Task: estimate the r2SCAN meta-GGA result for AgGa2Al3 (C2/m).
Answer: elastic modulus c44 29.6 GPa, elastic modulus c55 28.1 GPa, elastic modulus c66 8.9 GPa, elastic modulus c15 0.3 GPa, elastic modulus c25 0.6 GPa and elastic modulus c35 -2.9 GPa